DFT results

Calculations on GeSi2Sn (Fmm2) with r2SCAN+SOC (remark: doubtful: it includes the strain energy of another functional's geometry) yield an energy of formation of 0.19 eV/atom.
Calculations on a 2D form of CoMnS2 (P-4m2) (layer number N = 1) with LDA (remark: doubtful: it includes the strain energy of another functional's geometry) yield an energy of formation of -0.66 eV/atom.
Calculations on zinc-blende CdSe (F-43m) with PBEsol yield an energy of formation of -0.57 eV/atom. Experiment gives CdSe (hexagonal, P63mc) a formation enthalpy of -136 kJ/mol, or -0.705 eV/atom.
Calculations on Cu3SbTe4 (I-42m) with HSE06 (remark: doubtful: it includes the strain energy of another functional's geometry) yield an energy of formation of -0.15 eV/atom.
Calculations on Au6Cu (I4/mmm) with HSE06 (remark: doubtful: the cells may differ in a second way, such as a distortion that only some of them made, so their differences needn't come from the stated change) yield an energy of formation of -0.02 eV/atom.
Calculations on BPt4 (R-3m) with MACE-MPA-0 (machine-learned potential) yield an energy of formation of -0.16 eV/atom.
With PBEsol, we obtain for Ca3Lu4O9 (R3) an energy of formation of -3.31 eV/atom.
With LDA, we obtain for AlAuTi (P-6m2) (remark: doubtful: it includes the strain energy of another functional's geometry) an energy of formation of -0.50 eV/atom.
With BEEF-vdW, we obtain for SnSi3CGe3 (Amm2) (remark: doubtful: it includes the strain energy of another functional's geometry) an energy of formation of 0.46 eV/atom.
With r2SCAN, we obtain for Co4GaY4 (C2/m) an energy of formation of -0.18 eV/atom.
With PBEsol, we obtain for Al3As4Ga4InSb4 (Cm) an energy of formation of -0.03 eV/atom.
Calculations on AuGe2In3Sr3 (P-62m) with BLYP (remark: doubtful: it includes the strain energy of another functional's geometry) yield an energy of formation of -0.58 eV/atom.
Calculations on InPtZn (F-43m) with HSE06 (remark: doubtful: it includes the strain energy of another functional's geometry) yield an energy of formation of -0.51 eV/atom.
Calculations on CoIrPdY4 (P2/m) with r2SCAN yield an energy of formation of -0.56 eV/atom.
With r2SCAN+rVV10, we obtain for CoNi2InSb (P-6m2) an energy of formation of 0.00 eV/atom.
With MACE-MPA-0 (machine-learned potential), we obtain for FeMn4Ni5 (P2/m) an energy of formation of -0.02 eV/atom.
Calculations on AgSnAsTe3 (P21/m) with optB88-vdW (remark: doubtful: it includes the strain energy of another functional's geometry) yield an energy of formation of -0.06 eV/atom.
With PET-MAD-S 1.6 (machine-learned potential), we obtain for SbY2 (P4/nmm) an energy of formation of -0.97 eV/atom.
Calculations on Ru3Si2Ta (P4/mmm) with PBEsol yield an energy of formation of -0.61 eV/atom.
Calculations on AsO16P3Sc2V2 (Cm) with r2SCAN yield an energy of formation of -2.70 eV/atom.
With HSE06, we obtain for BaO8P2Se (C2/m) an energy of formation of -2.09 eV/atom.
Calculations on marrite (AgAsPbS3) with MACE-MPA-0 (machine-learned potential) yield an energy of formation of -0.27 eV/atom.
Calculations on CoPt2Ni3 (Cm) with PBEsol yield an energy of formation of -0.03 eV/atom.
Calculations on dolomite-type B2CaO6Sn with PBEsol yield an energy of formation of -2.48 eV/atom.
With PET-OMAD-S (machine-learned potential), we obtain for Ag2Se2SnTe (Cmc21) an energy of formation of -0.14 eV/atom.
With LAK, we obtain for GeSiO4 (Pmmm) (remark: doubtful: it includes the strain energy of another functional's geometry) an energy of formation of -2.30 eV/atom.
With PET-OMAD-S (machine-learned potential), we obtain for Hf4Cu3AgGe8 (I-42m) an energy of formation of -0.44 eV/atom.
Calculations on a sheet of NiTa2Se6 (C2/m) (1 layer) with PBEsol (remark: doubtful: it includes the strain energy of another functional's geometry) yield an energy of formation of -0.62 eV/atom.
With HSE06, we obtain for IrP8Rh3 (P1) an energy of formation of -0.88 eV/atom.
Calculations on a 2D form of NbNi2SeTe2 (P21/m) (layer number N = 1) with PBEsol (remark: doubtful: it includes the strain energy of another functional's geometry) yield an energy of formation of -0.32 eV/atom.
Calculations on BeCl3Tl (C2/m) with PET-OMat-S (machine-learned potential) yield an energy of formation of -1.48 eV/atom.
With PBEsol, we obtain for Se4SiY5 (I4/m) an energy of formation of -1.72 eV/atom.